| compound | symmetry | system | theory | remark | substitutional energy [eV] |
|---|---|---|---|---|---|
| BiNiLa | P6_3/mmc | Sb(Bi), 1 of 12 replaced | HSE06 hybrid DFT | doubtful: it includes the strain energy of another functional's geometry | -0.8 |
| Ga3AuCa4 | Pmm2 | In(Au), 1 of 4 replaced | r2SCAN meta-GGA | - | 0.6 |
| AlAu2Zr3 | Fd-3m | Zn(Au), 1 of 8 replaced | r2SCAN meta-GGA | - | 0.4 |
| CdSiP2 | I-42d | Ga substituting for Si, 1 in 8 | DFT-LDA | doubtful: it includes the strain energy of another functional's geometry | 0.8 |
| Fe2Te | P-3m1 | Ru(Fe) (10-fold site), 1 of 16 replaced | rVV10 | - | 0.1 |
| Cu3Pt | Pm-3m | Al(Cu), 1 of 24 replaced | GGA-PBEsol | - | -2.0 |
| tellurium trioxide | R-3c | Rh(Te), 1 of 8 replaced | r2SCAN meta-GGA | - | 3.1 |
| ordered InP0.5As0.5 | P3m1 | Si(P) (site 3 of 4), 1 of 12 replaced | SevenNet-l3i5 (machine-learned potential) | - | 1.1 |
| Mn3ZnC2 | P63/mmc | Cr substituting for Mn (3-fold site), 1 in 24 | r2SCAN meta-GGA | - | 0.0 |
| Ge3Te4 | R-3m | Sn(Ge) (site 1 of 2), 1 of 12 replaced | rVV10 | doubtful | -0.4 |
| LaSrAs2O8 | I-4 | Si(As) (site 1 of 2), 1 of 4 replaced | OFR2 | doubtful: it includes the strain energy of another functional's geometry | -2.2 |
| ordered CuIn0.5Al0.5S1.5Se0.5 | P1 | Mn(Cu) (site 1 of 2), 1 of 8 replaced | GGA-PBEsol | - | 1.0 |
| TiSi2-type Al2Ru | - | Zr(Al), 1 of 16 replaced | MACE-MPA-0 (machine-learned potential) | - | 1.0 |
| Pd6Y2P3 | P31m | S(P), 1 of 9 replaced | GGA-PBEsol | - | 0.6 |
| PdFeLa2O6 | R-3 | Ni(Pd), 1 of 4 replaced | HSE06 hybrid DFT | not the ground state; doubtful: the cells may differ in a second way, such as a distortion that only some of them made, so their differences needn't come from the stated change | -3.5 |
| wurtzite magnesium selenide | - | Ga(Mg), 1 of 24 replaced | MACE-MPA-0 (machine-learned potential) | - | 2.0 |